Calculated properties

BaPdSn2 (C2/c) by DFT-r2SCAN → calculated VBM–CBM gap 0.00 eV
Rh$_{7}$Sn$_{3}$ (C2/m), -3% [010] uniaxial strain by DFT-PBEsol → volume 15.2 A^3/atom
theta-Al$_{2}$Cu (I4/mcm), -0.75% [100] uniaxial strain by DFT-r2SCAN → D(E) averaged from about 0.2 eV below to about 0.2 eV above E$_{F}$ 0.318 states/eV per atom, E$_{strained}$ − E$_{unstrained}$ 0.295 meV atom⁻¹, longitudinal stress in uniaxial tension (+) or compression (−) -1.092 GPa
GaPO$_{4}$ (I4$_{1}$/a), at 6 GPa by DFT-r2SCAN → density 4.538 g/cm^3, average distance from each atom to its closest neighbor 1.592 Å, ⟨d$_{NN}$⟩ (Ga site, 4-fold coordination) 1.852 Å; vs expt.: GaPO4 (P3121) at ambient pressure: density 3570 kg/m³
SbS (P$\bar{3}$m1), +0.5% (0001) biaxial strain by rVV10 → volume 26.5 A^3/atom
Mo$_{2}$IrCo$_{5}$ (Amm2) by DFT-r2SCAN → D(E) averaged from about 0.2 eV below to about 0.2 eV above E$_{F}$ 0.577 states/eV per atom, spin polarization ratio near the Fermi energy 17.15 %, max. atomic spin moment m$_{s}$ 1.145 μB
Mn5In (Cmmm) by DFT-r2SCAN (remark: doubtful: it relaxed to a cell whose proportions differ from the given one's by over 8%) → volume 16.1 A^3/atom
LiYPo$_{2}$ (R$\bar{3}$m) by DFT-PBEsol → E$_{f}$ -1.04 eV atom⁻¹
NiCuAl (Imma), at 3 GPa by HSEsol → volume 11.9 A^3/atom
PdCu2Te6 (P-31m), +1.5% biaxial strain in the (0001) plane by MACE-MPA-0 (machine-learned potential) → E$_{strained}$ − E$_{unstrained}$ 2.947 meV atom⁻¹, mean in-plane stress (negative in compression) 1.280 GPa
HfNF (R$\bar{3}$m) by HSE06+BSE → ground-state direct-exciton binding energy 0.529 eV, 589 nm refractive index with excitonic contributions included 2.356
YSi2 (Cmcm) by DFT (LDA) (remark: doubtful: it includes the strain energy of another functional's geometry) → E$_{f}$ -0.57 eV atom⁻¹
Ga$_{4}$Al$_{3}$As$_{7}$ (C2), 62% unlike-species pairs, C2 ordering by SevenNet-0+D3(BJ) (machine-learned potential) → VRH shear modulus G 29.84 GPa, Young's modulus (Voigt–Reuss–Hill average) 78.16 GPa, Poisson's ratio (Hill) 0.310, hardness (Vickers, empirical estimate) 4.506 GPa, longitudinal sound speed in the polycrystalline material 4.854 km/s, transverse acoustic velocity v$_{T}$ in polycrystalline form 2.549 km/s
Ir$_{4}$CuNi$_{3}$ (Pmm2) by DFT-r2SCAN → density 16.44 g/cm^3, average distance from each atom to its closest neighbor 2.563 Å
HfZrV2C2N2 (C2/m) by r2SCAN+D3(BJ) → net spin moment 0.34 μB/atom
Sr2SeI2 (R-3m), on the lattice of Sr2TeI2 by BEEF-vdW → bulk elastic modulus 7 GPa
MgPd$_{5}$Al$_{4}$ (P4/mmm) by rev-vdW-DF2 → D(E) averaged from about 0.2 eV below to about 0.2 eV above E$_{F}$ 0.337 states/eV per atom
Pb3SnTe4 (C2/m), +1% biaxial strain in the (001) plane by GFN1-xTB (tight binding) → volume 29.0 A^3/atom
YScGaN$_{3}$ (Imm2), at 7.5 GPa by DFT-PBEsol → volume 11.4 A^3/atom
Mg$_{3}$HgTeSe$_{3}$ (Imm2) by DFT-PBEsol → E$_{f}$ -0.86 eV atom⁻¹
TiSiC2 (P63mc) by DFT-PBEsol (remark: doubtful) → orientationally averaged effective hole mass (harmonic average) 1.561 m_e
CaRuPb$_{2}$O$_{6}$ (R$\bar{3}$) by r2SCAN+rVV10 → net spin moment 0.20 μB/atom
Rh2O3(II)-type Fe2O3 (Pbcn), -0.75% biaxial strain in the (100) plane by DFT-r2SCAN → unit-cell parameter a 7.522 Å, b lattice parameter 5.064 Å, c-axis lattice parameter 5.216 Å, density 5.338 g/cm^3, average distance from each atom to its closest neighbor 1.969 Å, shortest Fe–neighbor distance in the first coordination shell 1.969 Å; vs expt.: unstrained Fe2O3 (hematite, R-3c): density 5.26 g/cm³ (specific gravity)
CuRuFeAl (F$\bar{4}$3m) by PBEsol+DMFT → largest local d moment surviving at long times in the paramagnet 2.099 μB, maximum equal-time d-shell moment 2.458 μB